Simulation summary

In-Ga-Zn oxide (amorphous, 10:1:1 metal atomic ratio), O atom (bonded to 3 In; 3.67 Å from the defect) at an O vacancy (charge 0; the missing O was bonded to 4 In; nearest metals In at 1.8 Å, In at 2.0 Å, In at 2.4 Å, In at 2.7 Å and In at 3.9 Å) | LAK on r²SCAN geometries (remark: such values missed their lab check; a learned potential made the glass) | C_Q(¹⁷O) 3.81 MHz